Computed values

CdGeAsP in I-42d, random alloy; r²SCAN+rVV10; mixing enthalpy ΔH_mix 4.4 meV atom⁻¹; interaction parameter Ω 0.035 eV per shared site; D_calc 5.13 g/cm3; excess volume relative to Vegard's law -0.1 %
GaxRu1−xP (x = 0.933) in F-43m, No. 216, randomly substituted solid solution; r2SCAN; mixing enthalpy ΔH_mix 39.1 meV atom⁻¹; interaction parameter Ω 1.257 eV per shared site; total spin moment per atom 0.00 Bohr magnetons per atom; D_calc 4.25 g/cm3; excess volume relative to Vegard's law 0.2 %